Computed values

* Y at the Cu(111)/Ru(0001) coincidence interface, substituting for Cu 3.2 Å from the interface plane, one solute atom per 0.72 nm², matched at 13:12 surface cells, rotated by 16.1°, Ru strained by -2.7% and -2.7%: r²SCAN (remark: not checked against measurements; an idealized interface, with no sites tried inside the Ru) E_seg vs. substitutional solute in bulk Cu (E_seg < 0: segregation favored) -0.14 eV
* amorphous InGaZnO_x (In/Ga/Zn molar ratio 1/3/2), Zn atom (bonded to 5 O; 3.61 Å from the defect) at interstitial H (charge -1; as a hydroxyl; nearest metals Zn at 2.3 Å, Zn at 2.4 Å, Ga at 2.6 Å, In at 2.6 Å and In at 3.0 Å): r²SCAN (remark: not checked against measurements; a learned potential made the glass; metals trap two of the electrons, and in HSE06 such forms are almost never as stable as charge +1; without the cell's charged background, about 0.2 eV higher per unit of positive charge; with the core hole its sign may differ) initial-state Zn 1s binding energy relative to the average for zinc in the defect-free film -0.17 eV, initial-state Zn 1s core-level shift (CLS) from the same atom's binding energy in the pristine structure 0.05 eV
* stibnite antimony trisulfide, Mo_i center: r2SCAN+rVV10 (remark: this charge state isn't settled) Bader charge of the Mo atom in charge state +6 1.58 e, Bader charge of the Mo atom in charge state +4 1.44 e, Bader charge of the Mo atom in charge state +3 1.31 e, Bader charge of the Mo atom in charge state -1 1.01 e, Bader charge of the Mo atom in charge state -2 0.91 e, Bader charge of the Mo atom in charge state -3 0.76 e
* Si(100)-(2×1) with every dimer capped by one NH2 and one H, the NH2 groups aligned on one side of the row, Cl atom (in ClH2Si; bonded to Si; accepting an H bond from N) of the adsorbed product of the step N-H* + SiH2Cl2 → N-SiH2Cl* + HCl, coverage 0.85 per nm²: HSE06 ΔSCF on r2SCAN+rVV10 geometries (remark: not checked against measurements; the product may have lower forms) Cl 2p3/2 core-electron binding energy shift (ΔCEBE) relative to Cl bound to Si in an isolated SiH2Cl2 molecule -2.23 eV
* Ta5N6 in P6_3/mcm, Pd_i center: optB86b-vdW on r2SCAN geometries (remark: not checked against measurements) solution energy of Pd relative to bulk Pd 3.96 eV
* Ru(acac)3* → Ru(acac)2* + acac* step on ruthenium (0001) bearing 3.1 adsorbed C2H5 per nm², 1.59 nm² cell, acac: acetylacetonate: harmonic transition-state theory on r2SCAN+rVV10//rev-vdW-DF2 (remark: the same calculation in rev-vdW-DF2 missed its lab check on clean surfaces' barriers; a lower path may have been missed; any barrier to entering the layer is left out; only an estimate, as no saddle converged; may be too fast, as any rise to the separated fragments isn't counted) common logarithm of the reaction probability per surface collision from the gas phase at 300 °C, layer blocking not included 0.0
* Mg and Si co-doped wurtzite Al0.67Sc0.33N (4.17% and 4.17% of cation sites, respectively), stress-free, one quasi-random Al28Sc16Si2Mg2N48 cell, lowest unconstrained path found for polarization reversal in 48 formula units: r2SCAN+rVV10 (remark: not checked against measurements) polarization switching barrier 61.8 meV per formula unit
* amorphous hydrogenated silicon carbonitride (a-SiCN:H) containing 21 at.% hydrogen (Si46N32C26H28 model), reaction Si-N + HCl → Si-Cl + H-N of one molecule with one Si-N bond, at one 1.71 Å bond picked for a low transition state and as typical, with the attacked Si bonded to 1 H and 3 N, and the leaving N to 1 H and 2 Si at angles of 92° and 131° to the bond: r2SCAN+rVV10 (remark: not checked against measurements; the glass is a bond-switching model; this glass's gap and easiest reactions may be those of defects) ΔE(free molecule + empty glass → pre-reaction complex) -0.58 eV
* amorphous Ta2O5 with 4.7 OH per nm², C atom (in C7H12HfNO; bonded to 3 H and N; one of 2 alike) of the adsorbed product of the step O-Hf(C5H5)(NMe2)2* + H2O → O-Hf(C5H5)(NMe2)(OH)* + HNMe2 (earlier: HfCp(NMe2)3 binds at O-H and loses NMe2 as HNMe2), coverage 0.79 per nm²: HSE06 ΔSCF on r2SCAN+rVV10 geometries (remark: its lab check passed, but had no case like this; one small patch, and a learned potential made the glass; the surface is metastable, as it has a lower form; the product may have lower forms) C 1s BE (vs. E_vac of the adsorbate-free surface, one-point calibration to experiment) 290.24 eV
* S-modified Cu(111) (9.1 S nm⁻² added to the bare surface), recoil ejection of S from the surface, kick along the outward normal to the S atom, which has 3 S-Cu bonds to the surface and is outermost, 0.66 nm² cell at 0 K, one trajectory after a recoil of 6.884 eV: r2SCAN molecular dynamics potential energy change ΔV at 8.45 fs along the trajectory 0.93 eV, potential energy change ΔV at 18.21 fs along the trajectory 2.79 eV, potential energy change ΔV at 30.67 fs along the trajectory 4.26 eV, potential energy change ΔV at 44.03 fs along the trajectory 4.98 eV, potential energy change ΔV at 68.84 fs along the trajectory 5.66 eV, potential energy change ΔV at 98.54 fs along the trajectory 5.96 eV
* HfO2 in Pca21, La on Hf's site next to Ta on Hf's site, charge +1, spin 1/2, about C1 symmetry, nucleus: O with 1 O at 2.07 Å and 4 Hf at 2.19 to 2.32 Å, 2.07 Å from the atom with the most spin: HSE06 (remark: a lower, rearranged state exists; the electron may be partly the host's own) p contribution to the site's PAW-sphere spin magnetisation 0.348 electrons
* amorphous InGaZnO_x (In/Ga/Zn molar ratio 4/2/3), Zn atom (bonded to 4 O; 2.92 Å from the defect) at an O vacancy with one H 3.5 Å away (charge -1; as H on metal; the missing O was bonded to 3 In and 1 Zn; the metals nearest to the vacant site are In at 1.9 Å, In at 2.2 Å, In at 2.2 Å, In at 2.4 Å and Zn at 2.9 Å): HSE06 on r2SCAN geometries (remark: such values missed their lab check; a learned potential made the glass; it may ionize in a larger cell; metals trap two of the electrons, and in HSE06 such forms are almost never as stable as charge +1) ⁶⁷Zn quadrupole coupling C_Q (eQV_zz/h) 18.0 MHz